Simulation summary

With r2SCAN + one-dimensional multiphonon theory with HSE06 coupling, we obtain for V_N-Ga_Al in aluminum nitride (net spin 1 μB at charge 0 and 0 μB at charge -1, in a metastable form at charge 0) (remark: a lower electronic state was found; such values missed their lab check badly, and real capture can be far faster) an electron capture cross section by direct multiphonon emission at 300 K for the defect in charge state 0 of 1e-17 cm².

Calculations on V_O-V_O in monoclinic hafnia [P2_1/c] (on the O site with 3 Hf neighbours at a mean 2.08 Å and the O site with 3 Hf neighbours at a mean 2.08 Å, net spin 1 μB at charge +3 and 0 μB at charge +2) with HSE06 + one-dimensional multiphonon theory (remark: the pair isn't bound at some charges; from an extrapolated curve; other routes probably dominate; such values missed their lab check badly, and real capture can be far faster) yield an electron capture cross section by direct multiphonon emission at 300 K for the defect in charge state +3 of 3.8e-19 cm², an electron capture cross section by direct multiphonon emission at 150 K for the defect in charge state +3 of 7.2e-20 cm², an electron capture cross section by direct multiphonon emission at 450 K for the defect in charge state +3 of 2.2e-18 cm², an electron capture coefficient C_n at 300 K by direct multiphonon capture, initial charge state +3 of 3.5e-12 cm³/s and an E_a of the electron capture cross section around 300 K, defect initially in charge state +3 of 0.10 eV.